Calculated properties

| Formula | Symmetry | Case | Method | Remark | Result |
|---|---|---|---|---|---|
| BaV2F6 | P-31m | (11-20) surface, 8.3 Å film | hybrid DFT (HSE06) | not the ground state | magnetization M 0.67 μ_B/atom |
| InTe | Fm-3m | Al substituting for In, 1 in 16 | DFT (r2SCAN) | - | average DOS within approximately ±0.4 eV of the Fermi level 0.426 states/eV per atom |
| Sc4PtNi2Au | R-3m, rhombohedral | - | DFT (PBEsol) | - | elastic modulus C33 186.9 GPa; elastic modulus C44 43.17 GPa; ν_H 0.345; isotropic aggregate V_P 4.670 km s⁻¹; transverse elastic wave velocity in the polycrystal 2.272 km s⁻¹; Θ_D (elastic) 296.8 K |
| La5In2As | I4/mcm | Sn substituting for As, 1 in 4 | optPBE-vdW | - | average DOS within approximately ±0.4 eV of the Fermi level 1.049 states/eV per atom |
| Ni3AgIn2 | P-6m2 | Si substituting for In (6-fold site), 1 in 12 | BEEF-vdW | doubtful: it includes the strain energy of another functional's geometry | substitutional energy -0.23 eV |
| La2Ru2Ga | C2/c, monoclinic | - | MACE-MPA-0 (machine-learned potential) | - | K_0 87 GPa |
| Sr14CaMg | P4/mmm, tetragonal | neutral antisite Ca on the Sr sublattice (Ca_{Sr}) (site 3 of 5), supercell size: 32 atoms | DFT (PBEsol) | - | average DOS within approximately ±0.4 eV of the Fermi level 1.310 states/eV per atom |
| (010)-oriented Cs2In2As2O surface | C2/m, monoclinic | 8.7 Å slab | hybrid DFT (HSE06) | - | calculated bandgap energy 1.50 eV |